Simulation summary

Task: estimate the r²SCAN+rVV10 result for a surface Ru atom (bonded to 9 Ru, and to P of the adsorbate; 1.2 Å below the adsorbate-free surface's top heavy atom; one of 2 alike) beside reacted PCl3 (split into ClP (on O and Ru) and 2 × Cl (on Ru)) on (2×2)-O/Ru(0001) (0.25 ML, hcp hollow) (coverage 0.99 per nm²) (remark: other products may be lower).
Answer: shortest bond length Ru-Ru 2.60 Å, longest bond length Ru-Ru 2.77 Å and bond length Ru-P (to the adsorbate) 2.29 Å